Crystal  Symmetry  System  Method  Remark  Result
monoclinic HfO2  P21/c  pair made of an interstitial Cu atom and Sc on the Hf site, charge +1, spin 1/2, about C1 symmetry, nucleus: O with 1 Cu at 1.91 Å and 3 Hf at 2.13 to 2.20 Å, 1.91 Å from the atom with the most spin  PBEsol on HSE06 geometries  -  isotropic hyperfine interaction with the oxygen-17 nucleus -25.7 MHz; anisotropic part b of the ¹⁷O hyperfine interaction (A∥ = a_iso + 2b) -18.0 MHz; ¹⁷O NQCC -3.44 MHz; spin density integrated over the atom's Voronoi cell 0.107 electrons
α-Ga2O3  R-3c  P on the O site  G0W0 from r2SCAN + r2SCAN relaxation energies  an unsure finite-size correction; the host's gap may be too narrow; not converged with the cell's size; not checked against measurements  trap level E_t − E_v (7+/5+) 1.82 eV
monolayer of WSe2  -  one impact of a neutral 25 eV H atom, incident along the normal, aimed at a point 0.1 Å from the highest W atom, on a line that passes 1.84 Å from Se at the top and 1.87 Å from Se at the top, slab at 0 K, at the moment of the greatest force on the projectile  r2SCAN molecular dynamics  one trajectory, not a mean  instantaneous force on the projectile 117.4 eV/Å; distance from the impinging particle to its closest tungsten neighbor 0.82 angstrom; depth of the projectile relative to the highest host atom (positive below, negative above) 0.85 angstrom; instantaneous projectile kinetic energy 0.47 eV
an O vacancy with added H near the interface of SiO2 on the polar faces of Al0.25Ga0.75N  -  1.0 Å into the amorphous SiO2 from interface 1, the metal face, (0001), of Al0.25Ga0.75N against SiO2  hybrid DFT (HSE06)  one site in one model  net spin moment, q = -1 0.00 Bohr magnetons; shortest bond distance from the H atom, to a neighbouring Si, charge state -1 1.575 angstrom; IAO charge of the H atom, charge state -1 -0.22 e
interstitial O near the interface of amorphous SiO2 on monolayer MoS2  -  7.8 Å into the amorphous SiO2 from interface 2, bonded to 1 O + 1 Si at charge 0, bonded to 2 Si at charge -2  r2SCAN+rVV10  one site in one model; the same calculation in HSE06 missed its lab check  (0/-2) charge transition level above the VBM of monolayer MoS2 0.70 eV
CH3CNCH3 on the Ni/Si-terminated NiSi(010) surface (b < a < c setting)  -  -  RPBE//rev-vdW-DF2  the same calculation in rev-vdW-DF2 missed its lab check  formation energy taking CH4(g), NH3(g) and H2(g) as reference states 3.00 eV
rutile SnO2  -  interstitial Fe diffusion, path: the lowest for long-range travel along one line, charge +3  DFT (r2SCAN)  the supercell may bias an open shell's anisotropy; not checked against measurements  rate of change of the diffusion barrier with equibiaxial tensile strain in the (001) plane -28 meV/%; strain sensitivity of the diffusion (migration) barrier, ∂E_m/∂ε, uniaxial stress along [100], tension positive -6 meV/%
amorphous In-Zn-O with In:Zn = 1:1  -  O atom (bonded to 1 In and 3 Zn; 3.21 Å from the defect) at an O vacancy (charge 0; the missing O was bonded to 3 In; nearest metals In at 2.0 Å, In at 2.3 Å, In at 2.6 Å, Zn at 3.2 Å and Zn at 3.3 Å)  DFT (r2SCAN)  not checked against measurements; a learned potential made the glass; it may ionize in a larger cell; with the core hole its sign may differ  O 1s XPS binding energy shift (initial-state approximation) referenced to the mean of all O sites in the defect-free film 0.57 eV; initial-state contribution to the O 1s binding energy shift, referenced to the same atom with no defect present 0.19 eV
hydrogen-occupied oxygen vacancy (one H) in a-In-Ga-Zn-O, metal atomic ratio In:Ga:Zn = 3:2:1  -  averaged over sites  HISS + transition-state theory with r2SCAN prefactors  a learned potential made the glass; not checked against measurements; in r2SCAN it would probably ionise first at some sites; leaves out hops that are too fast for the theory, which lowers the mean  log10 of the hop rate (s⁻¹) for the lowest-barrier H jump between metal atoms, charge state +1, 400 °C 0.8
hydrogenated amorphous silicon (a-Si:H) containing 10% hydrogen (H12Si108 supercell)  -  reaction Si-H + HBr → Si-Br + H2 of one molecule with one Si-H bond, at a 1.5 Å bond chosen as representative, where the Si under attack has one H neighbor at 1.50 Å and three Si at 2.38, 2.39 and 2.41 Å, and the leaving H is bound to 1 Si  transition-state theory on r2SCAN+rVV10  not checked against measurements; a learned potential made the glass; may be several orders of magnitude too high; no tunnelling or back reaction  log10 of the reaction rate constant k in s⁻¹ at 25 °C, starting from the molecular precursor state beside the bond 10.3
MoF5 on Si-terminated tetragonal MoSi2(112) with 14.5 preadsorbed F atoms per nm²  -  1.24 nm² surface supercell  optB88-vdW//rev-vdW-DF2  the same calculation in rev-vdW-DF2 missed its lab check on clean surfaces; the surface itself rearranges; the layer rearranges into a lower form than its reference; an adsorbed state may be short-lived; it may split as it lands; the layer has a lower arrangement that the search missed; may include a further rebuilding of the surface; it binds differently on the clean surface  E_ads − E_ads(clean surface), positive if weaker 1.93 eV
Me-amd adsorbed on Al/Cu-terminated η2-CuAl(001) (axes b < c < a)  -  Me-amd: N,N'-dimethylacetamidinate  r2SCAN+rVV10//rev-vdW-DF2  the same calculation in rev-vdW-DF2 missed its lab check  formation energy taking CH4(g), NH3(g) and H2(g) as reference states 2.59 eV
cubic ordered Ga0.75Al0.25P  P-43m  I on the P site, atomically ordered alloy  r2SCAN with HSE06 band edges  -  ZPL for capture of a valence-band hole (initial charge state 0) 1.64 eV; lattice reorganization energy λ (h⁺ capture, initial q = 0) 0.27 eV; ⟨ħω⟩ (h⁺ capture, initial q = 0) 22 meV; lower bound on the Huang–Rhys factor S for hole capture in charge state 0 12.6; classical barrier for nonradiative hole capture in charge state 0 1.71 eV; 300 K emission peak width (FWHM) for capture of a VBM hole by the 0 charge state 0.29 eV
amorphous In-Ga-Zn-O (In:Ga:Zn = 10:1:1)  -  O atom (bonded to 4 In at 2.10 to 2.28 Å), sample 6, generated by quenching, no defect introduced  LAK on r2SCAN geometries  such values missed their lab check; a learned potential made the glass  ¹⁷O quadrupolar coupling constant C_Q -1.55 MHz
aqueous conversion of [Ce(O2)(H2O)7]²⁺ (distorted tricapped trigonal prismatic, singlet, ligand bound by 2 O) to [Ce(O2)(H2O)5]²⁺ (pentagonal bipyramidal, singlet, ligand bound by 2 O)  -  balanced by liquid water; ligand, in any protonation state: peroxide  PBE0-D3(BJ)/SMD//B3LYP-D4 with no outer waters  not checked against measurements  ΔG⦵ at 25 °C -1.2 kJ mol⁻¹
the aqueous oxidation of the Si-Si bond of SiF3-SiH2CH3 (a cluster model of carbon-doped silicon) by HO2⁻  -  3 further explicit waters, etchant at 1 mol/L, multistep oxidation  ωB97M-V/SMD//B3LYP-D4  this method missed its lab check; no saddle was found, so a constrained structure stands in for it  Gibbs energy of activation Δ‡G for TS1 measured from the isolated reactants (formation of the Si-O bond, 25 °C) 19.4 kJ mol⁻¹